First-principles data

3C-SiC(110) slab in F-43m, H-passivated thin film, t = 9.2 Å
functional: WC
remark: doubtful: it includes the strain energy of another functional's geometry
surface energy γ relative to the bulk crystal and gas-phase H2: -0.036 J m⁻²

hexagonal-diamond Ge(11-20) slab in P6_3/mmc, H-passivated thin film, t = 8.1 Å
functional: PET-OMAD-S (machine-learned potential)
surface energy γ relative to the bulk crystal and gas-phase H2: 0.327 J m⁻²

zinc-blende SiGe(110) slab, H-passivated thin film, t = 7.9 Å
functional: r2SCAN
surface energy γ relative to the bulk crystal and gas-phase H2: 0.229 J m⁻²

GeSi3(100) slab in P2/m, H-passivated thin film, t = 19.2 Å
functional: optB88-vdW
remark: doubtful: it includes the strain energy of another functional's geometry
surface energy γ relative to the bulk crystal and gas-phase H2: 0.351 J m⁻²

SnGe(0001) slab in R-3m, H-passivated thin film, t = 7.2 Å
functional: PBEsol
surface energy γ relative to the bulk crystal and gas-phase H2: 0.467 J m⁻²

Sn2SiGe3 in P3m1, (11-20) surface, 4.2 Å film, hydrogen-capped
functional: LDA
remark: doubtful: it includes the strain energy of another functional's geometry
surface energy γ relative to the bulk crystal and gas-phase H2: 0.160 J m⁻²

diamond (C), (111) facet, H-passivated thin film, t = 16.5 Å
functional: r2SCAN
surface energy γ relative to the bulk crystal and gas-phase H2: -0.953 J m⁻²

SnSi3 in Fmm2, (010) surface, 19.2 Å film, hydrogen-capped
functional: PBEsol
surface energy γ relative to the bulk crystal and gas-phase H2: 0.313 J m⁻²

diamond cubic Si in Fd-3m, (110) surface, 17.4 Å film, hydrogen-capped
functional: PET-OMat-S (machine-learned potential)
surface energy γ relative to the bulk crystal and gas-phase H2: 0.088 J m⁻²

Ge3Si in P63mc, (10-10) surface, 10.3 Å film, hydrogen-capped
functional: LDA
remark: doubtful: it includes the strain energy of another functional's geometry
surface energy γ relative to the bulk crystal and gas-phase H2: 0.155 J m⁻²

SiSn in P63mc, (11-20) surface, 4.2 Å film, hydrogen-capped
functional: MS2
remark: doubtful: it includes the strain energy of another functional's geometry
surface energy γ relative to the bulk crystal and gas-phase H2: 0.195 J m⁻²

GeSi4 in C2/m, (100) surface, 5.6 Å film, hydrogen-capped
functional: MACE-MPA-0 (machine-learned potential)
surface energy γ relative to the bulk crystal and gas-phase H2: 0.213 J m⁻²